Q: What does r²SCAN+rVV10 give for a free-standing (110) film of 8 cation layers cut from polar orthorhombic (Pca21) ZrO2 (polar axis c, with 1 × (O replaced by 2 Cl) on each face per 37 Å² cell) (remark: not checked against measurements)?
A: The surface energy (mean of both faces, relative to the crystal and free HCl and H2O at 0 K) is 0.67 J/m², the energy relative to the bulk monoclinic (P21/c) phase and free HCl and H2O at 0 K is 229.8 meV per cation, the energy of the crystal that it was cut from relative to the bulk monoclinic (P21/c) phase is 34.8 meV per cation, the energy change from the bare film (per O replaced by 2 Cl, taking up HCl and giving off H2O, negative if favorable) is -2.813 eV, the magnitude of the difference between its faces' vacuum levels is 0.00 eV and the change in ionisation energy from the bare film (from the bulk band edge, mean of both faces) is 2.67 eV.

Task: estimate the r²SCAN on r²SCAN+rVV10 geometries result for a free-standing (100) slab of nonpolar orthorhombic (Pbcn) HfO2 with 6 cation layers (bare slab, Miller indices for a 4.9 × 5.7 × 5.2 Å cell) (remark: not checked against measurements).
Answer: surface energy (mean of both faces) 2.12 J/m², energy relative to the bulk monoclinic (P21/c) phase 746.6 meV per cation, energy of the crystal that it was cut from relative to the bulk monoclinic (P21/c) phase 92.7 meV per cation and magnitude of the difference between its faces' vacuum levels 0.00 eV